Calculated properties

With AM05, we obtain for the (110) surface plane of tetragonal FeCo2Ni3 intermetallic (space group #99) (3.5 Å film) (remark: doubtful: it includes the strain energy of another functional's geometry) a surface energy of 3.00 J/m².
Calculations on rhombohedral TiHfCN (space group #160) with PBE yield a density of states within about 0.4 eV of the Fermi level of 0.300 states/eV per atom.